Computed values

r2SCAN+rVV10 gives Ni3GeTe2 [P63/mmc] a bulk modulus of 58 GPa.